Task: estimate the DFT-LDA result for Pb₆S₂SeTe₃ (Cm) (remark: doubtful).
Answer: conduction-band effective mass 0.16 m₀

Task: estimate the DFT (PBE) result for ordered Ge₀.₄Si₀.₆ (C2/m).
Answer: mean atomic volume 21.7 Å³/atom

Task: estimate the DFT (PBE) result for the (112̄0) surface plane of AuPd (R3̄m) (10.1 Å film).
Answer: theoretical bandgap energy 0.00 eV

Q: What does PBEsol+D3 give for the (010) surface plane of C₄CaMg (Cm) (7.4 Å film)?
A: The ionisation energy is 5.97 eV.

Task: estimate the DFT (PBEsol) result for the (112̄0) surface plane of ordered InP₀.₅Sb₀.₅ (P3m1) (17.8 Å film).
Answer: theoretical min. direct gap 0.240 eV

Q: What does rev-vdW-DF2 give for Ge2Sb2Te5 (Cm)?
A: The theoretical energy gap between occupied and unoccupied states is 0.025 eV.

Task: estimate the r2SCAN meta-GGA result for a 2D sheet of CdH₂O₂.
Answer: electron affinity (EA) 1.78 eV

Task: estimate the PBE+D3(BJ) result for the (100) surface of Si2CGe (P-4m2) (15.6 Å film).
Answer: density of states N(E) averaged over approximately EF ± 0.2 eV 0.111 states/eV per atom

Task: estimate the r2SCAN+D3(BJ)-ATM result for the (110) surface plane of ordered Sc₀.₅Al₀.₅N (P4/mmm) (15.0 Å film).
Answer: surface energy σ 1.32 J/m²

Q: What does DFT (PBE) give for a 2D sheet of PtSeTe (P3m1) (2 layers) (remark: doubtful)?
A: The E_vac − EF is 5.05 eV.

Task: estimate the rVV10 result for a 2D sheet of orthorhombic PdS₂ (2 layers).
Answer: electron affinity (EA) 4.72 eV

Task: estimate the HSE06@PBE result for a (10-10) film of MgTe (about 12 Å thick).
Answer: electron affinity (EA) 3.12 eV

Task: estimate the DFT (PBEsol) result for the (112̄0) surface plane of ordered GaP₀.₄As₀.₆ (R3m) (5.9 Å film).
Answer: ionisation energy 5.15 eV

Q: What does HSE06@PBE give for the (111) surface plane of cubic Cs₂I₆Zr (20.0 Å film)?
A: The electron affinity (EA) is 3.09 eV.

Q: What does r2SCAN meta-GGA give for RhNiAs (P4/nmm)?
A: The density of states N(E) averaged over approximately EF ± 0.2 eV is 0.149 states/eV per atom.

Q: What does PBE+D3(BJ) give for ordered MgBr₁.₅I₀.₅ (P3m1)?
A: The unit-cell edge length a is 3.903 angstrom and the length of lattice vector c is 12.78 angstrom.